Calculated properties

When F-43m GaP(100) on P-4m2 InGaP2(001) [zincblende (100)], fit 3 is calculated with r²SCAN+rVV10 (remark: not checked against measurements), the ΔE_v (GaP relative to InGaP2) is -0.15 eV.

When the point defect W_Bi in Bi2MgO6 in P42/mnm (at the chemical potentials of the host's decomposition phases) is calculated with r²SCAN with HSE06 band edges (remark: further charges may be stable), the formation energy (E_F = E_g/2) is -0.25 eV.

We ran r2SCAN meta-GGA on the 193Ir Mössbauer spectrum of K2Hg3IrO6 in C2/m and found that its nuclear quadrupole splitting of Ir is -1.72 mm/s, its electric field gradient V_zz at Ir is -10.4 ×10²¹ V/m² and its Ir quadrupolar asymmetry parameter η_Q is 0.65.

When mobile holes (h⁺) in Ba3OSi in Imma is calculated with HSE06 + spin-orbit coupling, the peak τ-scaled power factor σS²/τ at room temperature is 7.1 ×10¹⁰ W/(m K² s), the peak τ-scaled power factor σS²/τ at 600 K is 25 ×10¹⁰ W/(m K² s) and the peak τ-scaled power factor σS²/τ at 900 K is 48 ×10¹⁰ W/(m K² s).

When GeNb2O6 in C2/c is calculated with r²SCAN + spin-orbit coupling, the Seebeck coefficient S of the undoped material at 900 K is 145 uV/K.

We ran r2SCAN meta-GGA on MnAl3 in Pnma and found that its calculated band gap E_g is 0.0 eV. As measured, MnAl3 (phase not stated) has a band gap of 0 eV (metallic, no gap).

When Cs2NpSc2Te6 in C2/m is calculated with r²SCAN+rVV10, the E_hull is 26 meV/atom.

We ran r2SCAN meta-GGA on Au2SnZn2 in I4/mmm and found that its electric field gradient V_zz at Au is -24.2 ×10²¹ V/m², its Au quadrupolar asymmetry parameter η_Q is 0.00, its size of the Au NMR quadrupolar coupling C_Q is 319 MHz and its maximum gold nuclear quadrupole resonance (NQR) frequency is 160 MHz.

When the point defect W_Nb in monoclinic Nb2O6Sr (Wyckoff site 4e at 0.01, 0.53, 0.14, growth conditions giving the lowest defect formation energy) is calculated with r²SCAN with HSE06 band edges, the formation energy (E_F = E_g/2) is -1.31 eV.

We ran r²SCAN + spin-orbit coupling on PdPt12Rh3 in P4/mmm and found that its Pd orbital moment for magnetization along the c axis is -0.013 Bohr magnetons and its m_orb(Pd) for M ∥ [110] is -0.025 Bohr magnetons.

When the point defect S_i in AgCu2PS4 in I-42m (growth conditions giving the lowest defect formation energy) is calculated with r²SCAN with HSE06 band edges, the E_form at the VBM (q = -1) is 4.24 eV.

When AsBi3S6 in Cmc21 is calculated with HSE06 + spin-orbit coupling, the Seebeck coefficient S_a of the undoped material at 600 K is -490 uV/K, the undoped b-axis Seebeck coefficient at 600 K is 740 uV/K and the intrinsic Seebeck coefficient along the c axis at 600 K is -357 uV/K.

When Mn4ScV in R3m is calculated with r²SCAN + spin-orbit coupling, the Sc orbital moment for magnetization along the c axis is -0.002 Bohr magnetons and the orbital magnetic moment of scandium with spins along the a axis is -0.003 Bohr magnetons.

When TiCoRhIr in Pmmm is calculated with r²SCAN + spin-orbit coupling, the orbital magnetic moment of iridium with spins along the a axis is 0.040 Bohr magnetons and the Ir orbital moment for magnetization along the b axis is 0.033 Bohr magnetons.

We ran HSE06 hybrid DFT on Ca2O4Ru in Cmce and found that its calculated direct gap E_g^dir is 0.81 eV.

We ran r²SCAN + spin-orbit coupling on As2Ge3P in C2/m (remark: The undoped crystal's own electrons and holes change the coefficient by 10 μV/K or more up to 10¹⁸ per cm³ at 600 K and up to 10¹⁹ at 900 K, and the second set's often at heavier doping and lower temperature too. Those values hang on the gap, and on giving electrons and holes the same relaxation time. r2SCAN usually makes a gap too narrow. HSE06 gives these bands a gap of 0.98 eV) and found that its Seebeck coefficient S of the undoped material at room temperature along the principal axis of lowest conductivity is -1067 uV/K.

We ran r²SCAN + spin-orbit coupling on MnO8S2 in C2/m and found that its Mn orbital moment for magnetization along the b axis is -0.017 Bohr magnetons and its m_orb(Mn) for M ∥ [101] is -0.010 Bohr magnetons.

We ran r2SCAN meta-GGA on CMgN2 in I-42d (calculated at 300 K) and found that its 90% quantile of the κ_L-weighted phonon frequency distribution for a 100 nm grain size is 277 1/cm.

We ran r²SCAN + spin-orbit coupling on Ra3CoO5 in I4/mcm and found that its Co orbital moment for magnetization along the c axis is 0.049 Bohr magnetons and its orbital magnetic moment of cobalt with spins along the a axis is 0.038 Bohr magnetons.

When O on N's site in orthorhombic MgSiN2 in Pna21 (site 4a at 0.05 0.6 0.36, in the growth that favours it most) is calculated with r²SCAN with HSE06 band edges, the formation energy (E_F = E_g/2) is 0.70 eV.

We ran G0W0@r²SCAN, plus r²SCAN's shift by spin-orbit coupling on AgCl6Cs2In double perovskite in Fm-3m (geometry: r2SCAN-rVV10) and found that its calculated direct gap E_g^dir is 3.35 eV.

We ran r2SCAN meta-GGA on Mg2MnO3 in Immm and found that its Néel point is 102 K, its mean-field ordering temperature is 243 K, its Curie–Weiss temperature is -242 K, its magnon energy bandwidth is 26 meV and its spin-wave velocity v_sw (maximum) is 12 km s⁻¹.

When VFe6Pd12 in R-3 is calculated with r²SCAN + spin-orbit coupling, the V orbital moment for magnetization along the c axis is -0.005 Bohr magnetons, the Fe orbital moment for magnetization along the c axis is 0.052 Bohr magnetons, the orbital magnetic moment of vanadium with spins along the a axis is 0.002 Bohr magnetons and the orbital magnetic moment of iron with spins along the a axis is 0.063 Bohr magnetons.

We ran r²SCAN with HSE06 band edges on the point defect Mn_Mg in HMgN in P6/m (on the 6j site with fractional coordinates 0.07, 0.43, 0) and found that its classical barrier for electron capture by multiphonon emission at a center of charge +1 is 0.18 eV.